Crystal & Symmetry & System & Method & Closest silver–aluminum distance, charge state +1 [angstrom] \\
\hline
Ga7AlAs8 & F-43m & interstitial Ag, an ordered alloy & DD-RSH-CAM & 2.61 \\